Calculated properties

Ba$_{5}$Se$_{4}$Te (I4/m, #87) / DFT-LDA (remark: doubtful: it includes the strain energy of another functional's geometry) / formation enthalpy -2.16 eV atom⁻¹
tetragonal Pt$_{3}$Al (P4/mbm, #127), Zr$_{Al}$ center, 1 out of 8 / r2SCAN+SOC (remark: doubtful: it includes the strain energy of another functional's geometry) / substitution energy E$_{sub}$ -1.23 eV
Fe$_{2}$O$_{3}$ (R$\bar{3}$c, #167) / DFT (PBEsol) (remark: doubtful: the cells may be in different spin or electronic states, so their differences needn't come from the stated change) / density of states within about 0.4 eV of the Fermi energy 0.743 states/eV per atom
YHfGe (P4/nmm, #129), Zr$_{Hf}$ center, 1 out of 8 / r2SCAN+SOC / substitution energy E$_{sub}$ -0.20 eV
CaFeNiAs$_{2}$, (100)-cut slab, thickness ~8 Å, Sb replacing the outermost As atoms / HSE06 hybrid DFT / calculated E$_{g}$ 0.00 eV
Ba$_{2}$HgIn (Immm, #71) / HSE06 hybrid DFT / calculated E$_{g}$ 0.00 eV
Sc$_{3}$AlN$_{2}$ (P6$_{3}$/mmc, #194) / HSE06 hybrid DFT / density of states within about 0.4 eV of the Fermi energy 0.263 states/eV per atom
EuOBr (P4/nmm, #129) / DFT (PBEsol) / unit cell dimension a 3.887 angstrom / cell parameter along the c axis 8.022 angstrom / theoretical density 6.793 g cm⁻³ / mean nearest-neighbor separation 2.572 angstrom / average distance from Eu to its 4 nearest neighbors 2.277 angstrom [experimental value: a = 3.908 Å (PbFCl type), density 6.67 g/cm³]
K2TiF5 (Immm), (100) surface, 4.0 Å film / DFT (PBEsol) / electron affinity (EA) 1.52 eV
Ga$_{5}$Al$_{3}$As$_{4}$Sb$_{4}$ (Cm, #8), Sn$_{Sb}$ center (site 1 of 4), 1 out of 8 / PBEsol+D3(BJ) (remark: doubtful) / net spin magnetization integrated over the cell 0.060 μB / max. atomic spin moment m$_{s}$ 0.006 μB
Sc$_{4}$AgCu$_{2}$Ga (R$\bar{3}$m, #166) / vdW-DF2 / density of states within about 0.2 eV of the Fermi energy 0.935 states/eV per atom
RuCoCu4Au3 (Imm2) / r2SCAN meta-GGA (remark: doubtful: the cell and its end members may not have kept one structure) / ΔE$_{mix}$ vs. I4/mmm RuCu$_{4}$Au$_{4}$ and I4/mmm RuCo$_{4}$Cu$_{4}$ 10.32 meV per atom
CsClF$_{2}$ (Pnnm, #58) / DFT (PBEsol) / calculated maximum gap around the Fermi energy 3.784 eV / calculated electronic gap between occupied and empty levels 3.784 eV
TaPt$_{2}$S$_{3}$Se$_{3}$ (P3m1, #156), neutral S$_{Se}$ center (site 2 of 3), 36 atoms per supercell, pure elements as reference / optB88-vdW (remark: doubtful: it includes the strain energy of another functional's geometry) / formation enthalpy -0.80 eV
Cd$_{4}$Se$_{3}$Te (Pc, #7), Sb$_{Te}$ center, 1 out of 4 / HSE06 hybrid DFT / calculated maximum gap around the Fermi energy 0.822 eV / calculated electronic gap between occupied and empty levels 0.000 eV
SnSi$_{3}$CGe$_{3}$ (R3m, #160) / HSE06 hybrid DFT / density of states within about 0.4 eV of the Fermi energy 0.021 states/eV per atom